Computed values

According to r²SCAN, beta-MoB [Cmcm, #63] (+1.6% (001) biaxial strain, out-of-plane dimension fixed) has an average distance from each atom to its closest neighbor of 2.094 angstrom, a shortest center-to-vertex distance in the B coordination polyhedron of 1.850 angstrom and a longest B–X distance (X = first-shell neighbor) of 1.850 angstrom.